Calculated properties

compound	symmetry	system	method	remark	electron work function [eV]	lab value
orthorhombic ZrTa	Cmmm, orthorhombic	(010) face, film thickness 14.3 Å	DFT-PBE	-	4.00	-
rutile MoO2	-	(001) face, film thickness 6.7 Å	DFT (r2SCAN)	-	3.84	MoO2 (P21/c): work function 5.9 eV (photoemission spectroscopy)
tetragonal WGeSi	I4mm, tetragonal	(100) face, film thickness 8.1 Å	r2SCAN+SOC	-	4.97	-
TaAsBr	-	neutral Br vacancy in a sheet, 36-atom cell	DFT-PBE	doubtful	3.81	-
tetragonal RuO2	P42/mnm, tetragonal	(100) face, film thickness 4.5 Å	vdW-DF-C09	-	5.51	RuO2 (P42/mnm): work function 5 eV (approximate, electrode)
tetragonal RuIr	P4/mmm, tetragonal	(110) face, film thickness 9.5 Å	DFT-PBE	-	5.31	-
orthorhombic Ti2MoSi6	C222, orthorhombic	(001) face, film thickness 19.4 Å	DFT (LDA)	-	3.95	-
CuO	P42/mmc	(101) surface, 10.2 Å film	PBE+D3	-	5.41	CuO (C2/c): work function 5.34 eV (photoelectric threshold of semiconductor, surface possibly not fully clean)
orthorhombic MnP	Pnma, orthorhombic	(100) face, film thickness 7.8 Å	DFT-PBE	doubtful	4.81	-
Sc2PtZn	-	slab model of the (110) surface, ≈9 Å thick, Sc → Mg substitution at the outermost Sc sites	DFT-PBE	-	3.47	-
orthorhombic YVSi2	Pmc21, orthorhombic	(010) face, film thickness 10.8 Å	DFT-PBE	-	3.16	-
hexagonal SrAlGe	P-6m2, hexagonal	(11-20) face, film thickness 4.3 Å	DFT (r2SCAN)	-	3.50	-
TaN	-	slab model of the (10-10) surface, ≈8 Å thick, Ta → W substitution at the outermost Ta sites	DFT-PBE	-	4.50	-
tetragonal BaAl4	I4/mmm, tetragonal	(100) face, film thickness 11.3 Å	DFT-PBE	-	3.46	-
delafossite PtCoO2	-	(11-20) face, film thickness 7.0 Å	DFT-PBE	-	4.45	-
trigonal GeSi4C	P3m1, trigonal	(11-20) face, film thickness 7.3 Å	DFT-PBEsol	-	4.86	-